We ran r2SCAN+rVV10 on a C atom (bonded to 3 H and O) of intact adsorbed MeOH on am-Ta2O5 with a surface OH concentration of 4.7 per nm² (areal coverage of 0.79 per square nanometer) (remark: one small patch, and a learned potential made the glass; the surface is metastable, as it has a lower form) and found that its d_C-H is 1.09 Å, its d_C-O is 1.45 Å and its height z (z = 0 at the top heavy atom of the adsorbate-free surface) is -1.4 Å.